When an ordered monolayer of the phosphonic acid C10H6F17O3P (R-PO(OH)2 → RPO3H* + ½ H2, R = 1H,1H,2H,2H-perfluorodecyl) on adsorbate-free Al(111) surface (packing density 2.42 molecules/nm², 1 per supercell) is calculated with rev-vdW-DF2 (remark: this kind of calculation missed its lab check; such changes were mostly too negative; a thicker slab binds a little more weakly), the work function change upon coating is -0.07 eV.